Calculated properties

Calculations on In3 Sc1 (I4/mmm) with DFT (LDA) yield an electronic density of states near the Fermi level (within about 0.2 eV) of 0.551 states/eV per atom and an average electron speed at the Fermi level of 6.663 10⁵ m/s.